{"compound": "gaseous CH2Ph", "system": "name: benzyl radical", "method": "ωB97X-D3(BJ)", "C-H bond length [Å]": 1.094, "shortest C-C bond length [Å]": 1.387, "longest C-C bond length [Å]": 1.426}
{"compound": "gaseous EtCOOH", "system": "name: propionic acid", "method": "ωB97X-D3(BJ)", "C-H bond length [Å]": 1.092, "shortest C-C bond length [Å]": 1.508, "longest C-C bond length [Å]": 1.521, "shortest C-O bond length [Å]": 1.203, "longest C-O bond length [Å]": 1.353, "O-H bond length [Å]": 0.968}
{"compound": "gaseous tBuSH⁺", "system": "doublet, cation of: tert-butanethiol", "method": "ωB97X-D3(BJ)", "C-H bond length [Å]": 1.100, "shortest C-C bond length [Å]": 1.532, "longest C-C bond length [Å]": 1.542, "C-S bond length [Å]": 1.808, "S-H bond length [Å]": 1.355}
{"compound": "a Si vacancy with added H near the interface of SiO2 on the polar faces of 4H-SiC", "system": "3.2 Å into the 4H-SiC from interface 1, the Si face, (0001), of 4H-SiC against SiO2", "method": "r2SCAN", "remark": "one site in one model; this method missed its lab check", "C-H bond length (charge state -1) [Å]": 1.097, "harmonic C-H stretch wavenumber (charge state -1) [cm-1]": 2994, "anharmonic C-H stretch wavenumber (charge state -1) [cm-1]": 2851, "harmonic C-D stretch wavenumber (charge state -1) [cm-1]": 2198, "anharmonic C-D stretch wavenumber (charge state -1) [cm-1]": 2121}
{"compound": "gaseous OAc", "system": "name: the neutral radical of the acetato ligand", "method": "ωB97X-D3(BJ)", "C-H bond length [Å]": 1.090, "C-C distance [Å]": 1.491, "C-O bond length [Å]": 1.252}
{"compound": "gaseous i-C4H10", "system": "name: isobutane", "method": "ωB97X-D3(BJ)", "C-H bond length [Å]": 1.102, "C-C bond length [Å]": 1.531}
{"compound": "gaseous (CH2SiH2)2⁺", "system": "doublet, cation of: 1,3-disilacyclobutane", "method": "ωB97X-D3(BJ)", "C-H bond length [Å]": 1.089, "shortest C-Si bond length [Å]": 1.856, "longest C-Si bond length [Å]": 2.035, "Si-H bond length [Å]": 1.473}